an unsupported (001) thin film of brookite-phase TiO2 with 6 cation layers (9.2 × 5.4 × 5.1 Å cell setting, surface peroxide formed by adding 2 O per face per 50 Å² cell) was studied in LDA on r²SCAN+rVV10 geometries (remark: not checked against measurements; these methods wrongly put other TiO2 phases below rutile), where its energy with respect to bulk rutile (P42/mnm) and gas-phase O2 at 0 K equals 314.7 meV per cation and its bulk energy difference ΔE (parent crystal minus P42/mnm rutile) equals -31.7 meV per cation.